{"formula": "SnCN2H5I2Br", "sg": "Pm", "xc": "PET-MAD-S 1.6 (machine-learned potential)", "remark": "doubtful: the cell and its end members may not have kept one structure", "mixing energy relative to SnCN2H5I3 and SnCN2H5Br3 in the Amm2 structure [meV per atom]": -3.479}